{"compound": "gas-phase conversion of Al(NH2)F2 to Al(NH2)2F via protonolysis by NH3 with release of HF", "method": "ωB97X-D3(BJ)", "Al-N bond length in the first product (bond formed by the reaction) [Å]": 1.76, "Mayer bond order between the newly bonded Al and N atoms in the first product": 1.21, "Al Hirshfeld charge (first product) [e]": 0.67, "distance between the newly bonded H and F atoms in the second product [Å]": 0.93, "Mayer bond order of the second product's new hydrogen–fluorine bond": 0.97}
{"compound": "product complex of the gas-phase ligand exchange Hf(N(CH3)2)4 + AlCl3 → Hf(N(CH3)2)3Cl + Al(N(CH3)2)Cl2", "system": "spin multiplicity 1", "method": "ωB97X-D3(BJ)", "Al–N distance (bond formed in the reaction) [Å]": 1.88, "Mayer bond order for the aluminum–nitrogen bond established in the course of the reaction": 0.75}